Calculated properties

a learned potential, on slabs that it relaxed and DFT didn't run on Au₃Cs₂Sb₃ (space group C2) finished: average surface energy of the equilibrium crystal shape from slabs relaxed with a machine-learned potential rather than DFT = 0.24 J/m2, fractional contribution of the dominant facet family to the Wulff surface area, using MLFF-relaxed rather than DFT-relaxed slabs = 43 %, equilibrium crystal shape (ECS) flatness (slabs relaxed by ML potential, not DFT) = 1.45, elongation of the Wulff construction from slabs optimized with a machine learning interatomic potential but not with DFT = 1.63, sphericity of the equilibrium crystal shape from slabs relaxed with a machine-learning potential rather than DFT = 0.82